DFT results

adsorbed Al(CH3)3 on Al3Sc(111) (mixed Al/Sc termination, Br precoverage 7.7 nm⁻²), 1.16 nm² cell / rev-vdW-DF2 (remark: this method missed its lab check on clean surfaces) / binding energy to the surface (negative if bound): -0.46 eV
AlI on the Al/Cu-terminated η2-CuAl(001) surface, with a the longest and b the shortest cell axis / rev-vdW-DF2 (remark: this method missed its lab check) / binding energy to the surface (negative if bound): -2.11 eV / formation energy referenced to solid Al and gas-phase HI and H2: -1.61 eV
Co(acac)2 adsorbed on Si-terminated CoSi2(111) precovered with 4.7 I per nm², 1.49 nm² cell, acac: acetylacetonate / optB88-vdW//rev-vdW-DF2 (remark: the same calculation in rev-vdW-DF2 missed its lab check on clean surfaces) / binding energy to the surface (negative if bound): -1.18 eV
I atom on Ni-terminated δ-Ni2Si(100) with axes b < a < c and a precoverage of 15.3 Si atoms nm⁻², 1.05 nm² cell / r2SCAN+rVV10//rev-vdW-DF2 (remark: the same calculation in rev-vdW-DF2 missed its lab check on clean surfaces) / binding energy to the surface (negative if bound): -2.50 eV / shift in adsorption energy vs. the clean surface (positive if weaker): 0.74 eV
Hf(NEtMe)4 adsorbed on bare GaN(10-10), coverage 0.55 per nm², intact / HSE06-D3//r2SCAN+rVV10 (remark: not checked against measurements; partly dissociated, with a bond stretched by over 18%) / ΔE_ads (negative means binding): -4.88 eV
single I atom bound to the Si-terminated tetragonal WSi2(112) slab already carrying 12.9 O adatoms per nm², 1.24 nm² cell / optB88-vdW//rev-vdW-DF2 (remark: the same calculation in rev-vdW-DF2 missed its lab check on clean surfaces; the surface itself rearranges; may include a further rebuilding of the surface) / binding energy to the surface (negative if bound): -2.29 eV / shift in adsorption energy vs. the clean surface (positive if weaker): 0.47 eV
acetylacetone (enol) adsorbed on hydroxylated monoclinic ZrO2(-111), with 2.3 terminal OH, 2.3 bridging OH and 2.3 H2O per nm², coverage 0.75 per nm², intact / rev-vdW-DF2//r2SCAN+rVV10 (remark: not checked against measurements; at best metastable, as a reacted form is lower in r2SCAN+rVV10) / ΔE_ads (negative means binding): -1.03 eV
CO on NH2-functionalized α-cristobalite SiO2(101) (4.9 NH2 per nm²), coverage 0.61 per nm², intact / ωB97M-V//r2SCAN+rVV10 (remark: not checked against measurements; the surface is metastable, as it has a lower form; at best metastable, as a reacted form is lower in r2SCAN+rVV10) / ΔE_ads (negative means binding): -0.20 eV